Simulation summary

Compound; Symmetry; Case; Theory; Remark; Surface energy σ [J/m^2]; experiment
Sc2GeO5; C2/c; (1 1 0) facet; r²SCAN+rVV10; -; 1.20; -
Sc4ZnAl3; Im-3m; (3 2 1) facet; r2SCAN meta-GGA; -; 1.55; -
V2NiGa; Immm; (0 0 1) facet; r2SCAN meta-GGA; -; 2.50; -
BaIn2O4; P6_3; (0001) facet; r2SCAN meta-GGA; -; 0.83; -
Ca5Ir6O18; Im-3; (3 1 0) facet; r2SCAN meta-GGA; -; 0.62; -
InSbSe; Pm; (001) surface; r²SCAN+rVV10; -; 0.14; -
Ag3AsS4; Pmn2_1; (0 1 0) facet; r²SCAN+rVV10; -; 0.31; -
Fe2Ga3; P-3m1; (0001) facet; r2SCAN meta-GGA; -; 1.53; -
Ag2GaBS4; I-4; (1 1 0) facet; r2SCAN meta-GGA; -; 0.70; -
Ta6Mo5Co; Immm; (1 0 1) facet; r2SCAN meta-GGA; -; 3.14; -
Pr2Ni; C2/m; (4 0 1) facet, no spin; r2SCAN meta-GGA; -; 0.83; -
Mg3WO6; P2_1/c; (1 1 -3) facet; r2SCAN meta-GGA; -; 1.18; -
La2Cu2Al; C2/c; (1 0 0) facet; r2SCAN meta-GGA; -; 0.86; -
HfZr4O; C2/c; (1 1 -1) facet; r2SCAN meta-GGA; -; 2.03; -
CaHgSn; P6_3mc; (0001) facet; r2SCAN meta-GGA; -; 0.72; -
Ba3Sr3Bi2N2; P6_3/mmc; (21-30) facet; r²SCAN+rVV10; may be polar; 0.80; -
ZnAlON; Pmc21; (110) surface; r2SCAN meta-GGA; -; 1.79; -
Bi2MnScO6; C2/c; (111) surface; r2SCAN meta-GGA; -; 0.80; -
Ti3GeN2; P6_3/mmc; (10-12) facet; r2SCAN meta-GGA; -; 1.77; -
VAu4; I4/m; (3 0 1) facet; r2SCAN meta-GGA; -; 1.24; -
Mo; -; (4 1 1) facet; r2SCAN meta-GGA; -; 3.34; Mo (Im-3m): mean surface energy 1.96 J/m² (solid at melting point)
Nb8Tc; I4/mmm; (110) surface; r2SCAN meta-GGA; -; 2.33; -
SrPtSn; Pnma; (100) surface; r²SCAN+rVV10; -; 1.07; -
Fe4AlGe; F-43m; (1 1 0) facet; r2SCAN meta-GGA; -; 1.06; -